DFT results

ZrIrCuAl [F-43m], (110) facet, 4.4 Å film | LDA | D(E) averaged from about 0.2 eV below to about 0.2 eV above EF 1.068 states/eV per atom
WIr2Al8 [Immm], (001) surface, 16.5 Å film | HSEsol+SOC | D(E) averaged from about 0.2 eV below to about 0.2 eV above EF 0.247 states/eV per atom
HfW3C4 [C2/m] | HSEsol+SOC | D(E) averaged from about 0.2 eV below to about 0.2 eV above EF 0.262 states/eV per atom
Co2ZnAl3 [P4/mmm] | r²SCAN | D(E) averaged from about 0.2 eV below to about 0.2 eV above EF 0.216 states/eV per atom | spin polarization ratio near the Fermi energy 46.57 % | largest on-site spin moment 0.754 μ_B
HfZr4Zn [P4/mmm], (110) facet, 4.4 Å film | HSE | D(E) averaged from about 0.2 eV below to about 0.2 eV above EF 1.029 states/eV per atom
TiNb [P4/mmm], (110) facet, 7.2 Å film | WC | D(E) averaged from about 0.2 eV below to about 0.2 eV above EF 1.691 states/eV per atom
MoSi2-type Zr2Cu | GGA-PBEsol | D(E) averaged from about 0.2 eV below to about 0.2 eV above EF 0.609 states/eV per atom | average Fermi velocity 4.062 10⁵ m/s
Ag7Cu3 [P4mm] | GGA-PBEsol | D(E) averaged from about 0.2 eV below to about 0.2 eV above EF 0.277 states/eV per atom | Hill-averaged shear modulus GH 39.55 GPa | Young's modulus E in the Hill approximation 107.7 GPa | elastic modulus C11 185.8 GPa | elastic modulus C12 85.06 GPa | elastic modulus C13 119.8 GPa